DFT results

HSE06 run on K2BaW2O8 in R-3m, rhombohedral finished: mean atomic volume = 17.8 Å³/atom
PBEsol run on BaAg3Ga in I4mm finished: unit cell dimension a = 4.791 Å, c-axis lattice parameter = 10.09 Å, theoretical density = 7.613 g/cc, average nearest-neighbor distance = 2.764 Å
r2SCAN run on ordered Ga0.5Al0.5N in R-3m, rhombohedral, under 9 GPa pressure finished: change in cell volume = -3.164 %
PET-MAD-S 1.6 (machine-learned potential) run on cubic Hf3N4, under uniaxial strain of +3% in the [110] direction, other dimensions fixed finished: total energy per atom referenced to zero strain = 7.963 meV atom⁻¹, uniaxial stress (+ tensile, − compressive) = 6.776 GPa
HSE06 run on Mn3Si in P63/mmc, on the lattice of Mn3Ge finished: N(E) within ~0.2 eV of EF = 0.509 states/eV per atom, spin polarization near the Fermi level = -57.19 %, largest single-site spin moment (m_max) = 4.250 μB; vs lab value: unstrained Mn3Si (D0_3, Fm-3m): ordered moment = 0.19 μB (for Mn, 4.2 K, B/D sites)
r2SCAN run on CsRb2InBr4 in P2/m, monoclinic finished: relative permittivity εr (electronic contribution, averaged over directions) = 2.900, orientationally averaged refractive index in the long-wavelength limit = 1.703
MACE-MPA-0 (machine-learned potential) run on CuAl3Ga2O8 in Imm2, orthorhombic finished: mean atomic volume = 10.0 Å³/atom
HSE06 run on Ta2CoAl3 in R-3m, -0.5% uniaxial strain along [11-20] finished: mean atomic volume = 14.4 Å³/atom
PBEsol run on Ru2Ag in P-6m2, hexagonal finished: formation energy = 0.32 eV/atom
Stillinger-Weber (force field) run on Cd2Zn3S2Se3 in R3m, rhombohedral, under biaxial strain of -1% in the (11-20) plane finished: mean atomic volume = 23.2 Å³/atom
MACE-MPA-0 (machine-learned potential) run on CaCdAl8O14 in C2 finished: formation energy = -3.03 eV/atom
PET-OMAD-S (machine-learned potential) run on BaHSI in P63mc finished: lowest ω_opt(Γ) (< 0 if imaginary) = 28.99 1/cm
HISS+SOC run on SrMgAuSi2 in I-4m2, tetragonal finished: N(E) within ~0.2 eV of EF = 0.180 states/eV per atom
EV93 run on Cs2Rb2Au2AsP in Pm (remark: doubtful) finished: electron effective mass = 0.50 m₀
PBEsol+SOC run on MnPt5 in Cmmm finished: N(E) within ~0.2 eV of EF = 1.045 states/eV per atom, largest single-site spin moment (m_max) = 3.699 μB, maximum absolute local orbital moment = 0.031 μB
PBEsol run on Mn2RhB2 in Cmmm, orthorhombic finished: B0 = 261 GPa